Computed values

GdScO3 (Pnma); HSE06; calculated band gap: 6.13 eV
Y6AsSb5 (No. 12); AM05; calculated band gap: 0.00 eV
RhZn2Ga (No. 194), (0001) surface, t_film = 4.0 Å; HSE12s; calculated band gap: 0.00 eV
Hf3C2N (No. 164), (10-10) surface, t_film = 5.6 Å; HSE06; calculated band gap: 0.00 eV
CaTlTeI (No. 160), 2D sheet, 1-layer slab; SCAN+rVV10; calculated band gap: 2.65 eV
Rh2Pd3, (0001)-oriented film, thickness ≈ 11 Å, indexed as {111} in the underlying cubic cell; PBEsol+SOC; calculated band gap: 0.00 eV
fluorite calcium fluoride, (311) surface, t_film = 4.9 Å; LDA; calculated band gap: 5.33 eV; vs experimental value: bulk CaF2 (Fm-3m): band gap 12.6 eV
La3NOS2 (No. 12), (100) surface, t_film = 7.8 Å; HISS+SOC; calculated band gap: 2.20 eV